First-principles data

crystal, symmetry, case, method, volume [Å3/atom]
ordered Mn2In0.5Al2.5, "P4/nmm, no. 129", -, r2SCAN meta-GGA, 16
B5Sc3Si, "Cmcm, no. 63", -, r2SCAN meta-GGA, 11
BiSr, "P-62m, no. 189", treated as non-magnetic, r²SCAN+rVV10, 39
AlC2Cd2NbPbTi3, "R-3m, no. 166", -, r²SCAN+rVV10, 16
cubic antiperovskite NSbSr3, -, -, r²SCAN+rVV10, 28
B8Nb2PbSnTa6, "Imm2, no. 44", -, r2SCAN meta-GGA, 13
C2GaTa4, "Cmcm, no. 63", -, r2SCAN meta-GGA, 14
Mg10GeTe12, P3, -, r2SCAN meta-GGA, 34